First-principles data

Compound & Space group & System & Functional & Result & measured \\
\hline
SrAg2BiF8 & P-1 & neutral Bi-on-Ag antisite (Bi_Ag), 36-atom supercell, referenced to the pure elements & PBEsol & formation energy -4.97 eV & - \\
MnCo3Ga4 & P4/mmm & (110) surface plane, 9.9 Å thick film & PET-OMat-S (machine-learned potential) & surface formation energy 1.38 J/m2 & - \\
tellurium (Te) & Pm-3m & (110) surface plane, 11.1 Å thick film & r2SCAN & work function φ 4.83 eV & Te (amorphous): work function 4.95 eV \\
rhombohedral chromium(III) chloride & R-3 & two-dimensional crystal, 1L & mBEEF & EA 5.10 eV & - \\